Computed values

crystal  space group  case  functional  remark  result
near-interface Ge vacancy in a pseudomorphic Si₀.₇₅Ge₀.₂₅/Si(001) heterostructure  -  3.4 Å from interface 1 on the Si₀.₇₅Ge₀.₂₅ side, at a site with 2 Ge and 2 Si nearest neighbours  DFT-r2SCAN  one site in one model; one charge is only metastable; includes a wider rearrangement of the stack; the same calculation in HSE06 missed its lab check  ε(+2/0) − E_VBM, Si₀.₇₅Ge₀.₂₅ -0.30 eV; ε(+1/0) − E_VBM, Si₀.₇₅Ge₀.₂₅ -0.35 eV
orthorhombic IrSi  No. 62  stoichiometric compound  RPBE + transition-state theory with r²SCAN vibrations  the same calculation in r2SCAN missed its lab check on diffusion in compounds; the perfect crystal would probably distort at 0 K; the crystal distorts easily, so it may depend on the cell; may not be converged with the cell's size; a lower path may exist  Ea(Df.u., ∥ b, 300 °C) for net transport of whole formula units, non-tracer 3.50 eV; base-10 logarithm of the formula-unit diffusion coefficient for net, non-tracer transport along [010], in cm²/s, at 100 °C -51.3; base-10 logarithm of the formula-unit diffusion coefficient for net, non-tracer transport along [010], in cm²/s, at 300 °C -34.8; base-10 logarithm of the formula-unit diffusion coefficient for net, non-tracer transport along [010], in cm²/s, at 400 °C -30.3
CH₃NH* → CH₃N* + H* on the Mo/N-terminated β-Mo₂N(001) surface  -  -  harmonic transition-state theory on r²SCAN+rVV10//rev-vdW-DF2  the same calculation in rev-vdW-DF2 missed its lab check on barriers  200 °C forward rate constant, log10(k/s⁻¹) 0.9; 300 °C forward rate constant, log10(k/s⁻¹) 3.1; 400 °C forward rate constant, log10(k/s⁻¹) 4.6; lg(k_rev/s⁻¹) at 300 °C, site-normalised, unit coverages -0.1
zinc-blende InP  F-43m  O on P's site, charge +1, no free-carrier scattering  r²SCAN + T-matrix and Boltzmann transport  this method missed its lab check on dopants that give free carriers; the defect's scattering is probably a little low; the change in the bonds probably reaches beyond the atoms calculated  concentration of defects at which the phonon thermal conductivity at 300 K falls by 10% 1.5e+19 per cm³; concentration of defects at which the phonon thermal conductivity at 300 K falls by 50% 2.3e+20 per cm³
gas-phase reaction MoOF4 + Si(OH)2(OSiH3)2 → Mo(OSi(OH)(OSiH3)2)(OH)F4  -  second reactant: a molecular model of a geminal silanol; surface modeled: silica  ωB97X-D3(BJ)  -  ΔS_rxn at 298 K and 1 bar -189.4 J/(mol K); change in zero-point energy on reaction 6.4 kJ mol⁻¹
clean tungsten (110) surface  -  Si2Cl6 adsorbed on a full inhibitor layer of butanethiol (bound by BuSH → C4H9* + S* + ½ H2; 2.7 per nm²), less one molecule per cell,, lateral cell area: 1.48 nm²  optB88-vdW//r²SCAN+rVV10  not checked against measurements  molecular ΔE_ads (negative for binding) -0.88 eV
neutral Be atom interacting with a neutral V atom in vacuum  -  collision: head-on, energy: CM frame, electronic state: lowest found  scalar-relativistic CCSD(T)  not checked against measurements  distance of closest approach at 1 eV 1.761 Å; distance of closest approach at 3 eV 1.530 Å; distance of closest approach at 30 eV 0.906 Å; distance of closest approach at 100 eV 0.673 Å; distance of closest approach at 300 eV 0.4609 Å; distance of closest approach at 1000 eV 0.2851 Å
wz-AlN with O impurities on 6.25% of anion lattice sites, compensated by vacancies on 2.08% of cation lattice sites  -  (0001)-oriented film, -1% biaxial strain, Al₄₇N₄₅O₃ supercell  DFT-PBEsol  not checked against measurements  cell length a 3.083 Å; c-axis lattice constant 5.002 Å
Mg-substituted wurtzite ZnO (50% cation-site substitution)  -  (0001) epitaxial film, -3% biaxial strain, alloy modeled by one Zn₂₄Mg₂₄O₄₈ SQS  DFT-PBEsol  not checked against measurements  static k value perpendicular to the c-axis at fixed strain 7.02; static dielectric constant along c at fixed strain 7.68
neutral complex [GaCl₂(OH)(H₂O)₂] in water  -  triangular bipyramid, multiplicity 1  B3LYP-D4/C-PCM with no outer waters  -  Ga–Cl bond distance 2.228 Å; Ga–O(hydroxo) bond length 1.837 Å; shortest Ga–OH2 bond length 2.135 Å; maximum Ga–O(water) bond length 2.175 Å
H interstitial in amorphous In-Ga-O (In:Ga = 3:1)  -  180-atom supercell, sample 2, EF at the CBM, referenced to ½H₂  DD-PBE0  a learned potential made the glass; the activation energy is too high, to judge by measurements  E_form,min + E_mig (long-range), charge +1 0.18 eV
the aqueous equilibrium [MoCl5(H2O)] + Cl⁻ ⇌ [MoCl6]⁻ + H2O  -  -  PBE0-D3(BJ)/SMD//B3LYP-D4 with 12 explicit outer waters  the same calculation in ωB97M-V/SMD missed its lab check; the method's mean absolute error on like measurements is 2.2 log units; a species often fell apart among outer waters  log stability constant (log₁₀ K) at 25 °C -5.6
Cu₂O(100) with a bridging OH density of 5.6 nm⁻², as a model of the native oxide on Cu  -  bis(ethylcyclopentadienyl)ruthenium adsorbed on a full inhibitor layer of ethanol (bound by EtOH + OH* → C2H5O* + H2O; 5.6 per nm²), lateral cell area: 1.43 nm²  rev-vdW-DF2//r²SCAN+rVV10  not checked against measurements  molecular ΔE_ads (negative for binding) -0.49 eV
RhCl(CO)₂(ads) → Rh(CO)₂(ads) + Cl(ads) on Rh(111) at a NH precoverage of 4.0 nm⁻²  -  simulation cell of 1.01 nm² in the surface plane  RPBE//rev-vdW-DF2  -  intrinsic activation energy of the surface step, from the adsorbed reactant 0.41 eV; ETS − E(gas-phase reactant) -1.30 eV; change in apparent activation energy relative to the clean surface, both measured from the gas phase 0.43 eV
SiH₃F* -> SiH₃* + F* on PtSi(011) with Si termination, in the b < a < c setting  -  -  optB88-vdW//rev-vdW-DF2  not checked against measurements  reaction energy E_rxn, non-interacting separate adsorbates -1.30 eV
amorphous In-Ga-Zn oxide (In:Ga:Zn = 1:3:2)  -  In atom (with a share of the trapped electrons; neighbours O at 2.23, 2.37, 2.50 and 2.50 Å; nearest metal Zn at 2.98 Å; 2.7 Å from the defect) at interstitial H (charge -1; as a hydroxyl; nearest metals Zn at 2.5 Å, In at 2.7 Å, Ga at 2.8 Å, In at 2.8 Å and In at 3.0 Å)  DFT-r2SCAN  a learned potential made the glass; metals trap two of the electrons, and in HSE06 such forms are almost never as stable as charge +1; includes a lasting rearrangement of the glass  increase in s-electron count within the atomic sphere relative to the same atom without the defect 0.35
wurtzite GaN  P63mc  Fe on Ga's site next to Si on Ga's site, charge +1, C1 symmetry, local vibrational mode: the 4th highest of 7, mainly a stretch of N-Si  DFT-r2SCAN  may lie within the host's longitudinal optical band  normalized kinetic energy distribution (KED) weight in the mode for a neighboring N atom 1.79 Å away from the defect's Si 0.58; kinetic energy distribution (KED) fraction for the Si atom in the defect 0.16
the aqueous conversion of [TiF4(H2O)2]⁻ (octahedral, doublet) to [TiF4(H2O)]⁻ (trigonal bipyramidal, doublet)  -  balanced by liquid water  ωB97M-V/SMD//B3LYP-D4 with no outer waters  not checked against measurements  standard Gibbs energy change at 25 °C 13.4 kJ mol⁻¹
cubic YAl₂  No. 227  yttrium vacancy  r²SCAN + transition-state theory with r²SCAN vibrations  this method missed its lab check on diffusion in compounds  log10 of the defect diffusion coefficient in cm²/s at 300 °C -8.3
gas-phase conversion of RhCl(PF₃)₂ to Rh(SiH₃)(PF₃)₂ via silylation by Si₂H₆ with release of SiH₃Cl  -  -  r²SCAN-D4//ωB97X-D3(BJ)  not checked against measurements  enthalpy change from reactants to products at 298 K -37.8 kJ mol⁻¹
the Ta-terminated rock-salt TaN(111) / bcc W(110) junction  -  listed from the bottom up, matched at 5:6 surface cells, strained by up to 1%, each crystal's close-packed rows turned from the last one's by 19°  r²SCAN + Landauer transport  this method missed its lab check on sharp joins of pure metals; an idealized interface  RA 1.81 fΩ m²; ⟨R⟩ for electrons incident from the bottom TaN 78.0 %; mean electron reflection probability for incidence from the upper W 55.7 %; area-normalised Landauer conductance, G/A 0.3691 ×10¹⁵ S/m²
gas-phase reaction AlCl3(py) → AlCl3 + pyridine  -  py: pyridine  a collision-limit estimate on ωB97M(2)//PBE0-D3(BJ)  not checked against measurements  common logarithm of an upper bound on the high-pressure-limit rate constant in s⁻¹ at 200 °C -0.9; common logarithm of an upper bound on the high-pressure-limit rate constant in s⁻¹ at 300 °C 2.4; common logarithm of an upper bound on the high-pressure-limit rate constant in s⁻¹ at 400 °C 4.8
CH₃CH(CH₃)O(ads) → CH₃C(CH₃)O(ads) + H(ads) on Al-terminated γ-TiAl(110)  -  -  r²SCAN+rVV10//rev-vdW-DF2  not checked against measurements; the slab's lower magnetic state isn't used  reaction energy E_rxn, non-interacting separate adsorbates 0.16 eV
gaseous FeF(CO)3  -  name: tricarbonylfluoroiron  binary-encounter-Bethe (BEB) theory on Hartree-Fock orbitals with an ωB97M-V threshold  not checked against measurements; Hartree-Fock's electronic state may differ from DFT's; a ground state's spin is unsure  kiz (Maxwellian, Te = 2 eV) 2e-16 m³/s; kiz (Maxwellian, Te = 3 eV) 1.3e-15 m³/s; kiz (Maxwellian, Te = 5 eV) 8.4e-15 m³/s; kiz (Maxwellian, Te = 10 eV) 5.2e-14 m³/s
clean molybdenum (110) surface  -  MoCl5 adsorbed on a full inhibitor layer of 3-hexyne (bound by hexyne → C6H9* + ½ H2; 3.3 per nm²), lateral cell area: 1.54 nm²  r²SCAN+rVV10  the adsorbed precursor is ionized, so this holds only at about one per cell  nearest-neighbour distance from the molecule's Cl to inhibitor H 2.65 Å; precursor Mo height above the top non-hydrogen atom of the undisturbed layer 2.5 Å; Bader charge of the adsorbate -0.77 e
the gas-phase reaction Ti(OMe)4(NH2Me) → Ti(OMe)4 + MeNH2  -  -  CCSD(T)//PBE0-D3(BJ)  not checked against measurements  bond-breaking enthalpy at 298 K 65.6 kJ mol⁻¹
gas-phase reaction Al(CH3O)I2 → AlHI2 + HCHO  -  -  r²SCAN+rVV10//PBE0-D3(BJ)  the same calculation in ωB97M-V missed its lab check on main-group barriers; the saddle lies below the separated products  activation enthalpy of an individual reaction step at 298 K 175.1 kJ mol⁻¹
HfS₂⁻(g) → HfS(g) + S⁻(g)  -  -  ωB97M-V//ωB97X-D3(BJ)  not checked against measurements  D(0 K) 4.84 eV
otherwise pristine Si(001)-2×1 surface except for one Ge atom located just underneath the site  -  reaction H* + H* → H2(g) (recombinative desorption) at neighbouring atoms of two dimers in one row (Si-H and Si-H), 2.36 nm² slab cell  HSE06-D3(BJ)//r²SCAN+rVV10  not checked against measurements; a bare dimer is flat rather than buckled in some state  reaction energy to the separated products 1.87 eV; ΔE(ads. products), pre-desorption reaction energy 2.11 eV
amorphous multicomponent oxide with In, Ga and Zn cations in a mole ratio of 3:1:1  -  Ga atom (bonded to 4 O at 1.83 to 1.89 Å) (the lower in coupling of 2 such), quenched structure 1, no defects  LAK on r²SCAN geometries  such values missed their lab check; a learned potential made the glass  ⁷¹Ga QCC (C_Q) 15.9 MHz
gas-phase reaction Ti(NMe2)3(SMe) → Ti(NMe2)3 + SMe  -  -  CCSD(T)//PBE0-D3(BJ)  not checked against measurements  bond-breaking enthalpy at 298 K 343.3 kJ mol⁻¹
porous carbon-doped oxide (SiCOH) with a methyl-to-silicon ratio of 2:3 (Si₂₇C₁₈O₄₅H₅₄ supercell)  -  reaction Si-CH3 + H2 → Si-H + CH4 of one molecule with one Si-CH3 bond, single typical site: bond length 1.84 Å, Si under attack with 3 O and 1 C neighbors, departing C with 3 H and 1 Si neighbors and angles to the bond of 111°, 111° and 111°  r²SCAN on r²SCAN+rVV10 geometries  barely checked against measurements; the glass is a bond-switching model; other bonds change too; probably about 0.2 eV too low, to judge by coupled cluster on molecules  transition-state energy relative to the gas-phase molecule and pristine glass 3.08 eV; transition-state energy above the molecule's lowest state beside the bond 3.09 eV